Computed values

Within PET-OMat-S (machine-learned potential), Al5N2As3 (I-4m2) is found to have an elastic stiffness c44 of 55.55 GPa, a Hill-averaged Poisson ratio of 0.264, a calculated Vickers hardness (empirical relation) of 8.418 GPa, a longitudinal sound velocity v_l (polycrystalline) of 6.811 km/s, a polycrystalline shear wave velocity of 3.857 km/s and an elastic-constant Debye temperature T_D of 494.9 K.
Within PET-OMat-S (machine-learned potential), Al2Cu2NiRhZr2 (P-4m2) (remark: doubtful: the cell is unstable against strain in DFT) is found to have an elastic stiffness c44 of 33.96 GPa, a Hill-averaged Poisson ratio of 0.404, a longitudinal sound velocity v_l (polycrystalline) of 5.026 km/s, a polycrystalline shear wave velocity of 2.017 km/s and an elastic-constant Debye temperature T_D of 274.7 K.